Crystal & Symmetry & Method & Result \\
\hline
AuBPAs & Pmm2, #25 & PET-OMat-S (machine-learned potential) & G_VRH 58.12 GPa; Hill Young's modulus EH 147.3 GPa; ν (Hill average) 0.268; isotropic aggregate VP 4.844 km/s; transverse acoustic velocity vT in polycrystalline form 2.729 km/s; θD from elastic constants 353.7 K \\
Pb₂Cd₂S₃Te & Pm, #6 & SevenNet-0 (machine-learned potential) & G_VRH 6.90 GPa; Hill Young's modulus EH 19.28 GPa; ν (Hill average) 0.396; isotropic aggregate VP 2.663 km/s; transverse acoustic velocity vT in polycrystalline form 1.104 km/s; θD from elastic constants 117.6 K \\
Ga₄Al₂Sb₃As₃ & P4̄m2, #115 & PET-OMat-S (machine-learned potential) & G_VRH 33.21 GPa; Hill Young's modulus EH 82.38 GPa; elastic constant C11 103.2 GPa; elastic constant C12 18.61 GPa; elastic constant C13 37.13 GPa; elastic constant C33 83.31 GPa \\
CoNi3Fe2 & P2/m & SevenNet-l3i5 (machine-learned potential) & G_VRH 77.31 GPa; Hill Young's modulus EH 205.6 GPa; ν (Hill average) 0.330; isotropic aggregate VP 5.970 km/s; transverse acoustic velocity vT in polycrystalline form 3.007 km/s; θD from elastic constants 448.4 K \\